Computed values

Within r2SCAN molecular dynamics, one impact of a neutral 35 eV Ar atom on Br-Si(100)(2×1) with one Si-Br bond on each dimer atom (perpendicular impact 0.1 Å from the topmost atom (Br), trajectory 0.10 Å from Br at +2.1 Å relative to the top and 0.70 Å from Si at the top, substrate T = 0 K, depth referenced to the highest host atom, negative values above it) (remark: one trajectory, not a mean) is found to have an E$_k$(slab) after 39 fs of 24.34 eV, an E$_k$(slab) after 51.3 fs of 23.75 eV, an E$_k$(slab) after 93.2 fs of 14.95 eV and an E$_k$(slab) after 680.1 fs of 7.88 eV. Within r2SCAN molecular dynamics, one impact of a neutral 25 eV Ne atom on bare Mo(110) slab (0° off-normal, 0 K slab, initial line of flight 0.87 Å from Mo in the top layer and 0.84 Å from Mo at z = 2.1 Å, depth z positive into the slab from the outermost host atom) (remark: one trajectory, not a mean) is found to have an E$_k$(slab) after 33.5 fs of 7.58 eV, an E$_k$(slab) after 45.8 fs of 5.57 eV, an E$_k$(slab) after 51.4 fs of 5.08 eV, an E$_k$(slab) after 57 fs of 5.24 eV, an E$_k$(slab) after 68.1 fs of 4.88 eV and an E$_k$(slab) after 112.5 fs of 2.82 eV. Within r2SCAN molecular dynamics, one impact of a neutral 25 eV Ar atom on Cl-Ge(100)(2×1) with one Ge-Cl bond on each dimer atom (along the normal, straight-in line passing 0.71 Å from Ge (z = −2.6 Å) and 1.29 Å from Ge (z = −4.0 Å), z from the top, slab at 0 K, depth convention positive below the host's highest atom) (remark: one trajectory, not a mean) is found to have an E$_k$(slab) after 1.2 fs of 0.00 eV, an E$_k$(slab) after 7.1 fs of 0.00 eV, an E$_k$(slab) after 13 fs of 0.00 eV, an E$_k$(slab) after 19 fs of 0.04 eV, an E$_k$(slab) after 25.2 fs of 0.23 eV and an E$_k$(slab) after 31.4 fs of 0.59 eV. Within r2SCAN molecular dynamics, one impact of a neutral 50 eV Ar atom on bare Cu(111) slab (projectile launched 75° from the normal, aimed to miss one top-layer copper atom by 1.68 Å and another by 0.98 Å, 0 K substrate, depths taken from the highest host atom, negative above it) (remark: one trajectory, not a mean) is found to have an E$_k$(slab) after 0.8 fs of 0.00 eV, an E$_k$(slab) after 5 fs of 0.00 eV, an E$_k$(slab) after 9.2 fs of 0.00 eV, an E$_k$(slab) after 13.4 fs of 0.00 eV, an E$_k$(slab) after 17.6 fs of 0.00 eV and an E$_k$(slab) after 21.8 fs of 0.00 eV. Within r2SCAN molecular dynamics, one impact of a neutral 50 eV Ar atom on aminated monoclinic HfO2(001), with 3.8 bridging NH2 and 3.8 bridging OH per nm², after adding 3.8 HF per nm² (normal impact, in-plane distance from the aim point 0.12 Å for F (height 0.3 Å) and 1.94 Å for Hf (depth 0.8 Å), sample at 0 K, depths referenced to the topmost host atom, negative outward) (remark: the total energy wasn't well conserved; one trajectory, not a mean) is found to have an E$_k$(slab) after 191.6 fs of 17.00 eV and an E$_k$(slab) after 313.1 fs of 13.67 eV.